Task: estimate the GGA-PBEsol result for BaSeO3 [P21/m].
Answer: mean distance from the Ba site to its 7 nearest neighbours 2.785 Å